Calculated properties

Sc2Se2S [No. 12], Zr_Sc, on the 4g position, fractional coordinates 0, 0.34, 0; r2SCAN with HSE06 band edges; transition level ε(+/0) measured from the VBM: 1.52 eV; transition level ε(+/0) measured down from the CBM: 0.01 eV
La2MoO5 [No. 87]; r2SCAN+U; mean atomic volume: 15.2 Å^3/atom
Fe2AlSi(100) surface [No. 221], outermost layer 4 Fe, subsurface AlSi3; DFT-r2SCAN; workfunction: 4.38 eV
YMg2Pt [Cmcm], (100) surface, ending in YMg2Pt over YMg2Pt; DFT-r2SCAN; surface energy σ: 1.19 J/m^2
SnSiSe3 [No. 14], Sn_Se, Wyck. 4e, frac. coords [0.51, 0.72, 0.81]; r2SCAN+rVV10 with HSE06 band edges; ZPL (e⁻ capture at q = 0): 1.11 eV; reorganization energy for electron capture by the q = 0 defect: 0.34 eV; avg. phonon energy (e⁻ capture at q = 0): 22 meV; lower-bound Huang-Rhys factor for capture of an electron by the defect with charge 0: 15.3; classical ΔE_b for nonradiative electron capture at charge 0: 0.43 eV; photoluminescence peak energy for radiative recombination of a conduction-band electron with the defect in charge state 0: 0.77 eV
Sr4RhTaO8 [No. 65], H_i; r2SCAN with HSE06 band edges (remark: further charges may be stable); 0–0 transition energy for hole capture starting from charge state -1: 2.42 eV; lattice relaxation energy for hole capture by the -1 charge state: 1.15 eV; mean phonon energy ħω for hole capture at q = -1: 80 meV; classical hole capture barrier (q = -1): 0.35 eV; photoluminescence peak energy for radiative recombination of a valence-band hole with the defect in charge state -1: 1.27 eV; full width at half maximum of the emission band at 300 K for hole capture at charge -1: 0.75 eV
Sc6FeTe2 [P-62m], (0001) surface, ending in Sc3Fe over Sc3Te2; DFT-r2SCAN; workfunction: 3.03 eV
LaFe3(BO3)4(01-12) surface [No. 155], outermost layer half a plane of O, subsurface FeB, half a plane of O and O; r2SCAN+U; computed E_g(surface): 1.80 eV
chalcopyrite ZnGeP2(101) surface [No. 122], outermost layer half a plane of P, subsurface Zn, P and Ge, from the bulk band edges; DFT-HSE06; ionisation energy: 5.15 eV
TlCrTe2 [P-3m1], (0001) surface, ending in half a plane of Tl over Te; r2SCAN+rVV10; on-site magnetic moment μ of the outermost Cr atoms: 3.24 μB
hexagonal-diamond Ge [P63/mmc], (10-11) surface, ending in Ge over Ge and Ge; DFT-r2SCAN; surface energy σ: 1.29 J/m^2 [experiment: Ge (Fd-3m): surface energy 1.06 J/m² ({111} implied)]
ScZr5N6(10-1) surface [No. 12], outermost layer ScZr5N6, subsurface ScZr5N6; DFT-r2SCAN; out-of-plane displacement of outer nitrogen atoms (positive away from the slab centre): 0.03 Å; out-of-plane displacement of outer zirconium atoms (positive away from the slab centre): -0.12 Å; out-of-plane displacement of outer scandium atoms (positive away from the slab centre): -0.07 Å
eta-Mn3N2, dilute Au impurity; DFT-r2SCAN (remark: it replaces Mn; with a chemical potential of -0.29 eV for the replaced atom); enthalpy of dissolution of the solute from its elemental form: 1.53 eV
In2AlN3 [No. 36], V_In, atomic chemical potentials pinned by the products of host decomposition; r2SCAN with HSE06 band edges (remark: further charges may be stable); ΔE_f(q = +3) with the Fermi energy at the VBM: 3.48 eV; ΔE_f(q = +2) with the Fermi energy at the VBM: 4.40 eV; ΔE_f(q = +1) with the Fermi energy at the VBM: 5.29 eV; ΔE_f(q = 0) with the Fermi energy at the VBM: 6.16 eV; ΔE_f(q = -1) with the Fermi energy at the VBM: 7.69 eV; ΔE_f(q = -2) with the Fermi energy at the VBM: 9.51 eV
Ba2ZnTeO6 [R-3m], (0001) surface, ending in half a plane of Zn over BaO3, from the bulk band edges; DFT-r2SCAN; ionisation energy: 4.06 eV
SrY2Si3O10 [P-1], Nd on Y's site, site 2i at 0.36 0.75 0.99, in the growth that favours it most; r2SCAN with HSE06 band edges (remark: further charges may be stable); formation energy (E_F = E_g/2): 0.01 eV
2H-WS2 [P63/mmc], In on W's site; r2SCAN+rVV10 with HSE06 band edges (remark: further charges may be stable); transition level ε(0/-) measured from the VBM: 0.44 eV; transition level ε(0/-) measured down from the CBM: 1.13 eV
Cu2Ga2Se3S(11-1) surface [No. 5], outermost layer CuGaSeS, subsurface Cu, from the bulk band edges; DFT-HSE06; ionisation energy: 5.70 eV
Pr5Si2O8(SeO3)3F [P-1], S on F's site, in the growth that favours it most; r2SCAN with HSE06 band edges (remark: further charges may be stable); formation energy (E_F = E_g/2): 4.75 eV
Mg3BiN [Pm-3m], O on Bi's site; r2SCAN with HSE06 band edges; transition level ε(+/0) measured from the VBM: 1.04 eV; transition level ε(+/0) measured down from the CBM: 0.22 eV
Na4HgP2 [No. 166], Na_i, at the defect's most favorable μ limit; r2SCAN+rVV10 with HSE06 band edges (remark: further charges may be stable); formation energy (E_F = E_g/2): 0.14 eV
Rb4Mg3H10 [No. 64], Co_Mg, Wyckoff position 4a (0, 0, 0); r2SCAN with HSE06 band edges (remark: further charges may be stable); transition level ε(3+/+) measured from the VBM: 0.66 eV; transition level ε(3+/+) measured down from the CBM: 3.80 eV; transition level ε(+/0) measured from the VBM: 3.25 eV; transition level ε(+/0) measured down from the CBM: 1.21 eV; transition level ε(0/-) measured from the VBM: 3.70 eV; transition level ε(0/-) measured down from the CBM: 0.76 eV
B2 VRu(110) surface, outermost layer VRu, subsurface VRu; DFT-r2SCAN; half the trace of the surface stress tensor (tensile positive): 3.1 N/m
Sr2GeSe4 [No. 40], V_Ge; r2SCAN+rVV10 with HSE06 band edges; emission FWHM at 300 K for electron capture in charge state +1: 0.40 eV